Calculations on TiIrPtAu (space group Pmmm, No. 47) with PET-OMat-S (machine-learned potential) yield a formation energy of -0.5 eV per atom.
With r2SCAN, we obtain for CdAgCl₃ (space group P3̄1m, No. 162) a formation energy of -1.1 eV per atom.
Calculations on HfNi₂B₂ (space group I4/mmm, No. 139) with PBEsol yield a formation energy of -0.7 eV per atom.
Calculations on BaLa₂Ga₃ (space group P4/mmm, No. 123) with r2SCAN yield a formation energy of -0.5 eV per atom.
With vdW-DF-C09, we obtain for Zr₂S₄Br₃Cl (space group P1, No. 1) a formation energy of -1.6 eV per atom.
Calculations on ZnGa6SnN8 (space group P-42m) with PET-OMat-S (machine-learned potential) yield a formation energy of -0.4 eV per atom.
With PET-OMat-S (machine-learned potential), we obtain for Ga3GeCN3 (space group Pm) a formation energy of -0.3 eV per atom.
Calculations on Ba2CaRuO6 (space group I4/m) with PBEsol (remark: not the ground state) yield a formation energy of -2.3 eV per atom.